- Ti5RuFe4 (P4/mmm), niobium atom occupying a titanium lattice site (site 1 of 3), substituted fraction x = 1/20: r2SCAN (remark: doubtful) density of states within about 0.4 eV of the Fermi level 0.441 states/eV per atom
- Sr2ZnTeO6 (C2/m), chlorine atom occupying an oxygen lattice site (5-fold site), substituted fraction x = 1/24: PBEsol+D3(BJ) (remark: doubtful: it includes the strain energy of another functional's geometry) substitution energy 3.02 eV
- Mn3Al4 (I4/mmm), neutral hydrogen in an interstitial position, supercell of 35 atoms: PBEsol largest shift of a host atom 0.153 Å
- Nb5V (C2/m), (010) surface, 20.4 Å thick film: PBEsol mean distance to the nearest neighbour 2.713 Å, distance between the film's outermost nuclei 17.95 Å, shortest distance between two atoms 2.626 Å
- ordered InTe0.5Se0.5 (P-3m1), sheet, 1-layer: rev-vdW-DF2 (remark: doubtful) electron affinity 4.45 eV
- spinel cadmium indium oxide (Fd-3m), copper atom occupying an indium lattice site, substituted fraction x = 1/8: r2SCAN net spin moment of the cell 2 μB, largest spin moment on one atom 1.004 μB
- Ru2IrCuAl2 (P4/mmm): WC density of states within about 0.2 eV of the Fermi level 0.995 states/eV per atom
- Mo2P3 (P-6m2), neutral phosphorus interstitial, supercell of 35 atoms: HISS density of states within about 0.4 eV of the Fermi level 0.268 states/eV per atom
- CsCaHClF (Pmmm): HISS (remark: doubtful: the cell and its end members may not have kept one structure) energy of mixing from CsCaHF2 and CsCaHCl2 in the P4/mmm structure 47.23 meV/atom
- half-Heusler ZrNiGe, (110) surface, 10.3 Å thick film: vdW-DF (remark: doubtful: it includes the strain energy of another functional's geometry) surface energy 2.07 J/m2
- V4GaGe (P4/mmm): PBEsol (remark: without LO-TO splitting) highest zone-center phonon 333 cm-1
- CaLaGaSi (Amm2): r2SCAN+rVV10 density of states within about 0.4 eV of the Fermi level 0.453 states/eV per atom